Simulation summary

| Crystal | Symmetry | Case | Theory | Remark | Result |
|---|---|---|---|---|---|
| anatase TiO2 supercell of 16 formula units with 1 Ga and 1 V substituting for Ti | - | lowest arrangement found, stress-free | HSE06 on r²SCAN+rVV10 geometries | the same calculation in r2SCAN+rVV10 missed its lab check; these methods wrongly put other TiO2 phases below rutile | energy relative to the rutile phase -65.9 meV per formula unit |
| a shorted capacitor of wurtzite Al0.67Sc0.33N (0001) between Ti-ended TiN(111) electrodes | - | 8 cation planes thick, ordered alloy with zigzag chains of the rarer cation, rock-salt TiN strained to fit the film, abrupt single-domain model, polarized from bottom to top, with one added H atom in the layer of cation plane 6 from the bottom, one per 55 Å², neutral cell, planes counted from the interface that the polarization points away from | r²SCAN+rVV10 | not checked against measurements; the electrode is strained by up to 5.6% | density of states at the Fermi level in cation plane 1 0.048 per eV per cation; density of states at the Fermi level in cation plane 2 0.0080 per eV per cation; density of states at the Fermi level in cation plane 3 0.00087 per eV per cation; density of states at the Fermi level in cation plane 4 0.00017 per eV per cation; density of states at the Fermi level in cation plane 5 0.00013 per eV per cation; density of states at the Fermi level in cation plane 6 0.00069 per eV per cation |
| aqueous oxidation of the Si-As bond of SiF3-AsH2 (a cluster model of arsenic-doped silicon) by HO2⁻ | - | 3 further explicit waters, etchant at 1 mol/L, multistep oxidation | PBE0-D3(BJ)/SMD//B3LYP-D4 | this method missed its lab check; no saddle was found, so a constrained structure stands in for it; in ωB97M-V/SMD it lies below a neighboring minimum, so is no barrier from that side | Gibbs energy of the first transition state relative to the separated reactants (Si-O forms, 25 °C) 25.4 kJ/mol |
| α-quartz SiO2 | P3221 | aluminum incorporated on the silicon sublattice paired with a sodium interstitial defect, charge -1, spin 1/2, about C1 symmetry, nucleus: O with 2 Si at 1.59 to 1.71 Å, 1.71 Å from the atom with the most spin | HSE | this charge is never the stable one | principal ¹⁷O hyperfine value (smallest in size) -131 MHz; principal ¹⁷O hyperfine value (middle in size) -133 MHz; principal ¹⁷O hyperfine value (largest in size) -177 MHz; core-polarization part of the isotropic ¹⁷O hyperfine coupling 9.44 MHz |
| zinc blende AlN with Be on 16.7% of the cation sites and Sn on 16.7% of the cation sites | - | stress-free, one quasi-random Al32Be8Sn8N48 cell | r²SCAN+rVV10 | - | effective coordination number of N 3.9; mean bond length of N 1.900 Å |
| amorphous InGaZnO4 with 6.9 OH per nm² | - | band of the antisymmetric C-H stretch of CH3 bonded to C (mixed with the antisymmetric C-H stretch of CH2 bonded to C and Zn; 3 modes per cell) at the reacting site before the step O-H* + O-ZnEt* → (O)2Zn* + C2H6 (earlier: ZnEt2 binds at O-H and loses Et as C2H6), 1.2 nm² cell | rev-vdW-DF2 | not checked against measurements; one small patch, and a learned potential made the glass | infrared intensity (per cell, field normal to the surface) 27 km/mol |
| HfO2 | Pca21 | Mg on Hf's site next to a vacancy of O, charge +1, spin 1/2, on the O site with 3 Hf at a mean 2.10 Å, about C1 symmetry, nucleus: Mg with 6 O at 2.05 to 2.27 Å, part of the defect, 2.24 Å from the atom with the most spin | r²SCAN on HSE06 geometries | this charge is never the stable one; the electron may be partly the host's own | quadrupole coupling eQVzz/h of ²⁵Mg -8.96 MHz; net spin on the atom (in its Voronoi cell) -0.004 electrons |
| WOF4(g) + 5 SiH2I2(g) → WSi2(s) + 2 SiF2(g) + SiO(g) + 10 HI(g) | - | - | CCSD(T) with measured sublimation enthalpies and rev-vdW-DF2's formation energy of the solid | - | reaction enthalpy at 298 K 5.45 eV |
| the second transition state in the aqueous cleavage of the Si-O bond of Si(CH3)(OH)2-OSiH3 (a cluster model of a low-k organosilicate) by acid hydrolysis with H3O⁺ | - | 4 further explicit waters, etchant at 1 mol/L, associative path; at this point: Si-O breaks and H transfer | B3LYP-D4/C-PCM | - | Si-O distance (bond to the leaving group) 2.079 Å; magnitude of the imaginary frequency 524 cm-1 |
| reactant complex of the gas-phase ligand exchange Nb((CH3)3CN)(N(CH3)2)3 + BCl3 → Nb((CH3)3CN)(N(CH3)2)2Cl + BCl2N(CH3)2 | - | singlet | ωB97X-D3(BJ) | - | entropy at 298 K and 1 bar relative to the separated reactants -199.5 J/(mol K); total Hirshfeld charge on the first reactant's atoms 0.29 e |
| the gas-phase protolysis SiH2(N(CH3)2)(OH) + H2O → SiH(N(CH3)2)(OH)2 + H2 | - | - | r²SCAN-D4//ωB97X-D3(BJ) | the same calculation in ωB97M-V missed its lab check on activation energies | activation enthalpy at 298 K (from separated reactants, singlet path) 99.5 kJ/mol |
| α-MoO3 | Pnma | selenium incorporated on the oxygen sublattice, on the 4c site with 1 Mo neighbours at a mean 1.67 Å | DD-RSH-CAM | this charge state isn't settled | distance from the Se atom to its nearest neighbour, O (charge +6) 1.65 Å; displacement of the Se atom from the lattice site (charge +6) 1.27 Å; distance from the Se atom to its nearest neighbour, O (charge +3) 1.75 Å; displacement of the Se atom from the lattice site (charge +3) 0.73 Å; distance from the Se atom to its nearest neighbour, O (charge +2) 1.74 Å; displacement of the Se atom from the lattice site (charge +2) 0.61 Å |
| glassy GeSe2 | - | one Ne atom, at one cell's lowest site, centred 3.58 Å from the nearest atom of the undisturbed glass, closest contact Ne to Se 3.58 Å | rev-vdW-DF2 on r²SCAN+rVV10 geometries | not checked against measurements; a learned potential made the glass | solution energy (from the free gas, negative if bound) -0.09 eV |
| ZrO2 (polar orthorhombic Pca2₁) doped with In on 6.25% of the cation sublattice and charge-balanced by vacancies on 1.56% of O sites | - | (001) film at +2% biaxial strain, one quasi-random Zr30In2O63 cell, uniform polarization reversal through the tetragonal structure | HSE06 on r²SCAN+rVV10 geometries | not checked against measurements; the path passes a structure below both polar states; the tetragonal structure is no minimum here, so the path may pass by others | switching barrier 30.8 meV per formula unit |
| extra O atom at an interstitial site near the amorphous Al2O3/amorphous SiO2 interface | - | 0.1 Å into the amorphous SiO2 from interface 2, bonded to 1 Al + 1 O at charge +1, bonded to 3 Al at charge -2 | r²SCAN | one site in one model; not converged with the cell's size; the same calculation in HSE06 missed its lab check | effective correlation energy U (charge 0) 1.70 eV |
| gaseous CH2tBu | - | name: neopentyl radical | binary-encounter-Bethe (BEB) theory on G0W0 levels//ωB97X-D3(BJ) | not checked against measurements | total electron-impact ionization cross section at 70 eV 14.7 Å²; total electron-impact ionization cross section at 100 eV 14.2 Å²; total electron-impact ionization cross section at 200 eV 11.2 Å²; total electron-impact ionization cross section at 500 eV 6.47 Å²; total electron-impact ionization cross section at 1000 eV 3.90 Å² |
| zinc-blende CdS | F-43m | palladium interstitial defect | HSE | a lower state may be missing; this method missed its lab check on levels | zero phonon line (electron capture at charge +1) 1.17 eV; relaxation energy (electron capture at charge +1) 0.42 eV; mean phonon energy (electron capture at charge +1) 27 meV; lower bound on the Huang Rhys factor (electron capture at charge +1) 15.3; classical barrier to nonradiative capture (electron capture at charge +1) 0.34 eV; emission peak if radiative (electron capture at charge +1) 0.75 eV |
| fluorinated anatase TiO2(001), with 4.7 terminal F per nm² | - | recoil ejection of F from the surface, kick along the outward normal to the F atom, which has 1 F-Ti bond to the surface and is outermost, 1.28 nm² cell at 0 K, one trajectory after a recoil of 7.188 eV | r²SCAN molecular dynamics | - | greatest force pulling the F back 3.80 eV/Å; rise of the F at the greatest force 0.62 Å; angle of its flight from the normal (as the F comes clear) 28 degrees; kinetic energy of its lateral motion (as the F comes clear) 0.27 eV; kinetic energy of the slab (as the F comes clear) 0.48 eV; largest displacement in the slab (as the F comes clear) 0.39 Å |
| cubic diamond (C) | - | substitutional sulfur impurity paired with a hydrogen interstitial defect, charge 0, Cs symmetry, local vibrational mode: the highest of 3, mainly a stretch of S-H | r²SCAN | - | harmonic wavenumber 3140 cm-1; harmonic wavenumber (D in place of the defect's H) 2247 cm-1; harmonic wavenumber (³⁴S in place of ³²S at an S 1.28 Å from the defect's H) 3138 cm-1 |
| reaction Ir(cyclo[CCH2CH2CHCHCH2CH2CH])(MeCp)* → Ir(MeCp)* + cyclo[CCH2CH2CHCHCH2CH2CH]* on Ir(111) precovered with 5.0 O per nm² | - | 1.61 nm² cell | optB88-vdW//rev-vdW-DF2 | the same calculation in rev-vdW-DF2 missed its lab check on clean surfaces' barriers; an adsorbate's ring lies on the surface, and has nearly left its metal; only an estimate, as no saddle converged | activation barrier from the adsorbed reactant 2.04 eV |
| low-k organosilicate glass (SiCOH) with a 1:3 CH3:Si ratio (Si30C10O55H30 supercell) | - | reaction Si-CH3 + CH3OH → Si-OCH3 + CH4 of one molecule with one Si-CH3 bond, at one 1.83 Å bond picked as typical, with the attacked Si bonded to O at 1.61, O at 1.63, O at 1.65 and C at 1.83 Å, and the leaving C to 3 H and 1 Si at angles of 110°, 111° and 112° to the bond | r²SCAN+rVV10 | not checked against measurements; the glass is a bond-switching model | energy of the molecule beside the bond before it reacts (relative to the free gas and the empty glass) -0.49 eV |
| 4H-SiC (P63mc) with Ti on 6.25% of the Si sites (3.0×10²¹ cm⁻³) | - | periodic array of neutral dopants, site beside 4 C (quasi-cubic), at the undoped r2SCAN lattice, site symmetry 3m, no spin-orbit coupling | TASK on r²SCAN geometries | not checked against measurements; another form is close in energy, and other methods may prefer it | shift on doping of the lowest level into which the conduction band edge splits -0.134 eV; spectral weight of the lowest level into which the conduction band edge splits 50 %; shift on doping of the second-lowest level into which the conduction band edge splits -0.052 eV; spectral weight of the second-lowest level into which the conduction band edge splits 23 %; shift on doping of the third-lowest level into which the conduction band edge splits 0.256 eV; spectral weight of the third-lowest level into which the conduction band edge splits 11 % |
| amorphous In-Ga-O with In:Ga = 2:1 | - | In atom (bonded to 6 O at 2.08 to 2.42 Å), defect-free, quenched sample 8 | HSE06 on r²SCAN geometries | such values missed their lab check, which had only other elements; a learned potential made the glass | quadrupole coupling C_Q of ¹¹⁵In 309 MHz |
| AlN | - | manganese incorporated on the aluminum sublattice, charge 0, spin 2, about C3v symmetry, nucleus: Mn with 4 N at 1.91 to 1.99 Å, part of the defect and with the most spin | DD-PBE0 on HSE06 geometries | transition-metal guests' couplings missed their lab check; the orbital term is left out, and may be large | isotropic ⁵⁵Mn hyperfine coupling a -102 MHz; axial ⁵⁵Mn hyperfine coupling b (A∥ = a + 2b) -31.9 MHz |
| hydroxylated wurtzite ZnO(0001) (5.6 bridging OH per nm²) with adsorbed HCOOH | - | coverage 0.92 per nm², reacted: split into OH (on Zn) and CHO (on O and Zn), 1 C-O bond opened | ωB97M-V//r²SCAN+rVV10 | not checked against measurements; the slab has an unscreened polarization field; other products may be lower | reactive adsorption energy from the gas (negative if exothermic) -2.10 eV |
| the aqueous equilibrium [As(HPO4)(OH)4]⁻ + H3PO4 ⇌ [As(H2PO4)2(OH)4]⁻ | - | ligand, in any protonation state: phosphate | ωB97M-V/SMD//B3LYP-D4 with no outer waters | not checked against measurements, and ωB97M-V/SMD's mean absolute error on binding constants is 9.3 log units | log10 of the equilibrium constant at 25 °C 0.9; standard Gibbs energy of reaction at 25 °C -5.4 kJ/mol |
| monoclinic Ga2O3 | - | lithium incorporated on the gallium sublattice paired with a hydrogen interstitial defect, charge 0, spin 1/2, on the Ga site with 4 O at a mean 1.84 Å, about C1 symmetry | HSE | - | net spin on all the Ga atoms -0.02 electrons; net spin on all the H atoms 0.00 electrons; net spin on all the Li atoms 0.00 electrons; net spin on all the O atoms 1.02 electrons |
| single Co adatom on the Mo(110) surface alloy with 25 at.% Ti in the outermost layer | - | - | transition-state theory on RPBE with r²SCAN+rVV10's prefactor | not checked against measurements; functionals disagree on its spin; the added element's arrangement is assumed | rate per path of hopping in the easiest direction (25 °C) 53 s⁻¹; rate per path of hopping in the easiest direction (100 °C) 7400 s⁻¹; rate per path of hopping in the easiest direction (250 °C) 2.1e+06 s⁻¹; rate per path of hopping in the easiest direction (400 °C) 4.8e+07 s⁻¹ |
| α-GeSe | Pnma | interstitial Mn | r²SCAN+rVV10 | a lower state may be missing | unpaired electrons (charge +2) 5; unpaired electrons (charge 0) 5; unpaired electrons (charge -1) 4 |
| Al2O3/SiO2 bilayer on (001) silicon | - | O atom (bonded to 2 Si at 1.63 to 1.66 Å with an angle of 133°; 3.6 Å from the defect's centre; 0.8 Å into the amorphous SiO2 from the Si/SiO2 interface at the channel's upper face) at a Si dangling bond (backed by three Si) (charge 0; spin moment 1 μB; 0.5 Å into the Si from the Si/SiO2 interface at the channel's upper face) in a stack | HSE06 ΔSCF | atoms' shifts narrowly missed their lab check; one small model of the interface; the mean of any spin-split line | core-level O 1s binding-energy shift (relative to the same atom without the defect) -0.01 eV |
| amorphous Ga-Zn-O with Ga:Zn = 5:1 | - | O atom (bonded to 2 Ga and 1 Zn; 3.86 Å from the defect) at an O vacancy holding one H (charge -1; as H on metal; the missing O was bonded to 3 Ga; nearest metals Ga at 1.8 Å, Ga at 1.8 Å, Ga at 1.9 Å, Zn at 3.6 Å and Ga at 3.6 Å) | r²SCAN | not checked against measurements; a learned potential made the glass; metals trap two of the electrons; without the cell's charged background, about 0.2 eV higher per unit of positive charge; with the core hole its sign may differ | initial-state O 1s binding-energy shift (relative to its element's mean in the defect-free film) 0.01 eV; initial-state O 1s binding-energy shift (relative to the same atom without the defect) -0.09 eV |
| the gas-phase ligand exchange In(C2H5)F2 + Zn(C2H5)2 → In(C2H5)2F + Zn(C2H5)F | - | - | ωB97X-D3(BJ) | - | In-C distance (new bond in the first product) 2.13 Å; In-C Mayer bond order (new bond in the first product) 1.01; Hirshfeld charge on the In in the first product 0.65 e; Zn-F distance (new bond in the second product) 1.76 Å; Zn-F Mayer bond order (new bond in the second product) 0.79; Hirshfeld charge on the Zn in the second product 0.56 e |